First-principles data

crystal	symmetry	system	functional	remark	defect formation energy [eV]
WMo3S6Se2	P3m1	neutral W-on-Mo antisite (site 2 of 3), 36-atom cell, from the pure elements	PET-OMat-S+D3(BJ) (machine-learned potential)	-	0.2
rhombohedral AlLaO3	R-3c, #167	neutral aluminum vacancy (V_Al), 40-atom host supercell, chemical potentials taken from the elemental phases	SevenNet-l3i5 (machine-learned potential)	-	11.2
high-temperature tetragonal niobium oxyphosphate	-	neutral oxygen vacancy (V_O) (next to 1 P), 28-atom host supercell, chemical potentials taken from the elemental phases	r²SCAN	-	4.9
CuPt-ordered GaAs0.5Sb0.5	-	neutral gallium self-interstitial (Ga_i), 28-atom host supercell, chemical potentials taken from the elemental phases	SevenNet-0 (machine-learned potential)	-	1.4
gallium antimonide-I	-	neutral gallium antisite on the antimony site (Ga_Sb), supercell size: 32 atoms, chemical potential limit: Ga-rich	PBE	-	0.8
zinc-blende ZnS	F-43m	neutral S vacancy, 32-atom cell, Zn-rich	PET-OMat-S (machine-learned potential)	-	2.0
ordered Zn0.25Cd0.75Te	P-43m, #215	neutral interstitial lithium atom (Li_i), 32-atom host supercell, chemical potentials taken from the elemental phases	PET-OMAD-S (machine-learned potential)	-	-0.7
WMoS3Se	P3m1	neutral Se vacancy, 24-atom cell, from the pure elements	PET-OMAD-S+D3(BJ) (machine-learned potential)	-	2.9
GaSBr	Pmmn, #59	neutral bromine self-interstitial (Br_i), 24-atom host supercell, chemical potentials taken from the elemental phases	PBE+D3(BJ)	-	2.0
CsCl-type CsI	Pm-3m	neutral Cs interstitial, 32-atom cell, Cs-rich	SevenNet-l3i5+D3(BJ) (machine-learned potential)	-	0.3
Ta2NbN3	P-6, #174	neutral tantalum antisite on the niobium site (Ta_Nb), 36-atom host supercell, chemical potentials taken from the elemental phases	PET-OMAD-S (machine-learned potential)	-	-0.1
TiZrN2	P4/mmm	neutral N vacancy (next to 2 Ti and 4 Zr), 32-atom cell, from the pure elements	r2SCAN+rVV10	-	3.7
NiAl7	P-1, #2	neutral nickel vacancy (V_Ni), supercell size: 32 atoms, chemical potential limit: Al-rich	PBEsol	-	0.7
YSc3B8	P6/mmm, #191	neutral scandium vacancy (V_Sc), 24-atom host supercell, chemical potentials taken from the elemental phases	rev-vdW-DF2	doubtful: it includes the strain energy of another functional's geometry	5.3
ordered Hf1.5Zr1.5CN	P1, #1	neutral zirconium vacancy (V_Zr) (next to 3 C), 30-atom host supercell, chemical potentials taken from the elemental phases	PET-OMat-S (machine-learned potential)	-	4.5
Mg2CdPI2Cl	P4/mmm	neutral P-on-I antisite, 28-atom cell, from the pure elements	MACE-MPA-0 (machine-learned potential)	-	2.0
GaB6As	C2	neutral As interstitial, 32-atom cell, from the pure elements	r²SCAN	-	2.2
SnGeSTe	R3m	neutral Ge-on-Sn antisite, 28-atom cell, from the pure elements	PET-OMat-S (machine-learned potential)	doubtful: it includes the strain energy of another functional's geometry	0.4
gallium phosphide (GaP)	C2/m, #12	neutral gallium self-interstitial (Ga_i), biaxially strained by -1% in the (11-20) plane, supercell of 36 atoms, gallium-rich	LDA	doubtful: it includes the strain energy of another functional's geometry	2.6
ordered WSe0.25Te1.75	P3m1, #156	neutral tungsten vacancy (V_W) (site 4 of 4), 36-atom host supercell, chemical potentials taken from the elemental phases	SevenNet-l3i5 (machine-learned potential)	doubtful: it includes the strain energy of another functional's geometry	1.9
GaAlGeO5	Pc, #7	neutral germanium antisite on the gallium site (Ge_Ga) (6-fold site), 32-atom host supercell, chemical potentials taken from the elemental phases	PBEsol	doubtful: it includes the strain energy of another functional's geometry	2.2
Ga4Al3Sb7	Cm	neutral Sb vacancy (site 5 of 7), 42-atom cell, from the pure elements	PBEsol	doubtful	2.7
In3GaAlSb5	R3m	neutral Ga-on-Sb antisite (site 4 of 5), 40-atom cell, from the pure elements	r2SCAN+D3(BJ)	doubtful: it includes the strain energy of another functional's geometry	1.6
In6GaAs7	P1, #1	neutral gallium self-interstitial (Ga_i), 28-atom host supercell, chemical potentials taken from the elemental phases	PBE	doubtful: it includes the strain energy of another functional's geometry	2.2